When Sc2LuN3 in P-3m1 is calculated with AM05, the DOS near E_F (about ±0.4 eV) is 0.049 states/eV per atom.

When an isolated sheet of PtSnSe4 in C2/c (2L) is calculated with PBE, the calculated electronic band gap is 1.0 eV.

When a neutral Mg vacancy (site 1 of 2) in Mg4GeSiO8 in P3m1 (28-atom cell) is calculated with HSE03, the calculated maximum gap around the Fermi energy is 4.242 eV, the calculated highest occupied to lowest unoccupied eigenvalue gap is 0.236 eV, the net spin magnetisation per cell is 2 Bohr magnetons and the largest single-site spin moment (m_max) is 0.391 Bohr magnetons.

When the (010) surface of ZrTiSi2 in Pmn21 (6.8 Å film) is calculated with PW91 (remark: doubtful: it includes the strain energy of another functional's geometry), the surface formation energy is 2.3 J/m2.

When a (100)-oriented beta-Sn surface in I41/amd (8.9-Å-thick slab) is calculated with LDA, the DOS near E_F (about ±0.2 eV) is 0.535 states/eV per atom.

When an isolated sheet of MoWS4 in Pmma (2L) is calculated with PBE0@PBE, the electron affinity is 3.5 eV.

We ran PBEsol on V_Ta[0] in SnTaS2 in P63/mmc (periodic cell with 32 atoms) and found that its average outward breathing displacement of the defect's nearest neighbours is -0.026 Å and its max. displacement of host atoms is 0.120 Å.

We ran PBE on a slab model of the (110) surface of Ni2Ta (around 11 angstroms thick, outermost nickel swapped out for titanium) and found that its E_vac − E_F is 4.4 eV.

We ran r2SCAN on Sn_Al (next to 6 Al and 6 Cu) in η2-CuAl (substitution level 1/15) and found that its DOS near E_F (about ±0.4 eV) is 0.197 states/eV per atom.

When TiVNb2O8 in C222 is calculated with PBE, the DOS near E_F (about ±0.4 eV) is 0.451 states/eV per atom, the spin polarization near the Fermi level is 63.23 %, the largest single-site spin moment (m_max) is 1.582 Bohr magnetons and the mixing energy relative to VNbO4 and TiNbO4 in the I-4m2 structure is -17.06 meV/atom.

When a (010)-oriented Pt2GeSi surface in P21/m (3.6-Å-thick slab) is calculated with PBE (remark: doubtful), the density of states at the Fermi energy is 0.752 states/eV per atom.

We ran PBE on the (11-20) surface of L11 NiCu in R-3m (7.5 Å film) and found that its DOS near E_F (about ±0.2 eV) is 1.011 states/eV per atom, its spin polarization near the Fermi level is -61.34 % and its largest single-site spin moment (m_max) is 0.547 Bohr magnetons.

As measured, InP (F-43m) has a band gap of 1.34 eV (zinc blende, 300 K). When InP is calculated with HSE06@PBE, the calculated E_g^dir is 1.377 eV.

When the (100) surface of Al3PAs2 in I-4m2 (7.9 Å film) is calculated with LDA, the electron affinity is 4.5 eV.

We ran PBEsol on the (10-11) surface of CaMg2Sb2 in P-3m1 (17.7 Å film) and found that its calculated electronic band gap is 0.8 eV.

We ran HSE06 on a (100)-oriented In2ScN3 surface in Cmc21 (16.0-Å-thick slab) and found that its calculated electronic band gap is 2.2 eV.

When H_i[0] in 2H-WSe2 in P63/mmc (24-atom supercell at +0.8% (0001) epitaxial strain) is calculated with PBE+D3(BJ) (remark: doubtful), the net spin magnetisation per cell is 0.089 Bohr magnetons and the largest single-site spin moment (m_max) is 0.013 Bohr magnetons.

When Ge2Bi2Se2Te3 in Cm is calculated with LDA (remark: doubtful: the gap is so narrow that the bands may be crossed or inverted), the calculated electronic band gap is 0.1 eV.

When orthorhombic Cu2GeSe3 in Imm2 is calculated with PBE+D3, the DOS near E_F (about ±0.2 eV) is 0.149 states/eV per atom.

We ran WC on V_Ta[0] in Ta2HfC3 in P-3m1 (periodic cell with 24 atoms) and found that its DOS near E_F (about ±0.4 eV) is 0.258 states/eV per atom.

When 312 MAX phase Ti3C2Ge is calculated with PBE, the DOS near E_F (about ±0.4 eV) is 0.306 states/eV per atom.

We ran LDA on Ge_Si (next to 2 Mo, 6 Si and 4 Ti) in MoTiSi2 in Pmm2 (substitution level 1/16) and found that its cell parameter a is 3.081 Å, its lattice parameter b is 3.963 Å, its lattice parameter c is 4.625 Å, its avg. dopant–NN distance (12 neighbors) is 2.756 Å and its relative change in volume per atom is 0.456 %.

We ran MS2 on NbTaTi2O8 in Immm and found that its largest single-site spin moment (m_max) is 0.505 Bohr magnetons.

We ran r2SCAN on YSc3Al2N6 in Pm and found that its V/N is 12 A^3/atom.